With RPBE ΔSCF on r²SCAN+rVV10 geometries, we obtain for a Ru atom (bonded to 7 C, and to Co of the surface) of intact adsorbed tricarbonyl(1,3-cyclohexadiene)ruthenium on adsorbate-free Co(0001) (θ = 1.19 nm⁻²) (remark: not checked against measurements; less sure for a transition metal in a compound) a core-level Ru 3d5/2 binding-energy shift (relative to Ru bonded to 7 C in gaseous Ru(chd)(CO)3, after adding the adsorbate-free surface's work function) of -1.99 eV.
Calculations on a surface Ru atom (bonded to H, 6 Al and 4 Ru; level with the adsorbate-free surface's top heavy atom) beside intact adsorbed (2,4-dimethylpentadienyl)(ethylcyclopentadienyl)ruthenium on clean RuAl(110) (θ = 1.00 nm⁻²) with RPBE ΔSCF on r²SCAN+rVV10 geometries (remark: its lab check passed, but had no case like this; partly dissociated, with a bond stretched by over 18%) yield a core-level Ru 3d5/2 binding-energy shift (relative to the substrate's own line) of -0.20 eV.
With RPBE ΔSCF on r²SCAN+rVV10 geometries, we obtain for a Ru atom (in C5H5Ru; bonded to 5 C, and to O and 2 Pt of the surface) of the adsorbed product of the step RuCp2 → Ru(C5H5)* + C5H5* on (2×2) phase of fcc-site O on Pt(111) at 1/4 ML coverage (θ = 0.94 nm⁻²) (remark: not checked against measurements; the program warned about the relaxation's electronic state; the product may have lower forms; less sure for a transition metal in a compound) a core-level Ru 3d5/2 binding-energy shift (relative to Ru bonded to 10 C in gaseous RuCp2, after adding the adsorbate-free surface's work function) of 0.10 eV.
Calculations on a Ru atom (bonded to 6 C, and to 4 Mo of the surface) of intact adsorbed RuCp2 on adsorbate-free Mo(110) (θ = 0.89 nm⁻²) with PBEsol ΔSCF on r²SCAN+rVV10 geometries (remark: not checked against measurements; partly dissociated, with a bond stretched by over 18%; less sure for a transition metal in a compound) yield a core-level Ru 3d5/2 binding-energy shift (relative to Ru bonded to 10 C in gaseous RuCp2, after adding the adsorbate-free surface's work function) of -1.22 eV.
Calculations on a Ru atom (bonded to 5 C, and to 2 W of the surface) of intact adsorbed tricarbonyl(1,3-cyclohexadiene)ruthenium on bare W(110) (coverage 0.88 per nm²) with RPBE ΔSCF on r²SCAN+rVV10 geometries (remark: not checked against measurements; partly dissociated, with a bond stretched by over 18%; less sure for a transition metal in a compound) yield a core-level Ru 3d5/2 binding-energy shift (relative to Ru bonded to 7 C in gaseous Ru(chd)(CO)3, after adding the adsorbate-free surface's work function) of -2.35 eV.
With PBEsol ΔSCF on r²SCAN+rVV10 geometries, we obtain for a Ru atom (in O2Ru; bonded to 2 O, and to 3 Si of the surface) of reacted RuO4 (split into ORu (on Si) and 3 × O (on Si)) on (NH2 + H)/Si(100)-(2×1) (one pair per dimer, all NH2 on one side of the row) (θ = 0.85 nm⁻²) (remark: not checked against measurements; other products may be lower; less sure, as electrons probably drifted into a level that the hole pulls down; less sure for a transition metal in a compound) a core-level Ru 3d5/2 binding-energy shift (relative to Ru bonded to 4 O in gaseous RuO4) of -11.38 eV.
Calculations on a Ru atom (in ORu; bonded to O, and to 2 Ta of the surface) of reacted RuO4 (split into ORu (on Ta) and 3 × O (on Ta)) on adsorbate-free Ta(110) (θ = 0.81 nm⁻²) with PBEsol ΔSCF on r²SCAN+rVV10 geometries (remark: not checked against measurements; other products may be lower; less sure for a transition metal in a compound) yield a core-level Ru 3d5/2 binding-energy shift (relative to Ru bonded to 4 O in gaseous RuO4, after adding the adsorbate-free surface's work function) of -10.93 eV.
Calculations on a Ru atom (bonded to 7 C, and to N and Si of the surface) of intact adsorbed Ru(EtCp)2 on bare β-Si3N4(0001) (coverage 0.67 per nm²) with r²SCAN ΔSCF on r²SCAN+rVV10 geometries (remark: not checked against measurements; the surface is metastable, as it has a lower form; partly dissociated, with a bond stretched by over 18%; less sure for a transition metal in a compound) yield a core-level Ru 3d5/2 binding-energy shift (relative to Ru bonded to 10 C in gaseous Ru(EtCp)2) of 0.99 eV, an initial-state part of the Ru 3d5/2 shift (relative to Ru bonded to 10 C in gaseous Ru(EtCp)2) of 2.39 eV and a final-state (screening) part of the Ru 3d5/2 shift (relative to Ru bonded to 10 C in gaseous Ru(EtCp)2) of -1.40 eV.